Pd2P (space group Pnma)
functional: r²SCAN
free-carrier plasma energy without interband screening: 3.96 eV
lowest unscreened intraband plasma energy over electric-field directions: 3.83 eV
first (lowest) plasmon energy: 18.61 eV
plasmonic quality factor −ε1/ε2 at 633 nm: 0.16
solar absorptivity of the opaque material: 43 %
visible transmittance T_vis at a film thickness of 10 nm: 27 %